DFT results

amorphous InGaZnO4 of low density (4.75 g/cm³), O atom (bonded to 1 In, 1 Ga and 1 Zn at 1.85 to 2.12 Å), defect-free, quenched sample 1
functional: LAK on r2SCAN geometries
remark: such values missed their lab check; a learned potential made the glass
NQCC C_Q for ¹⁷O: 3.43 MHz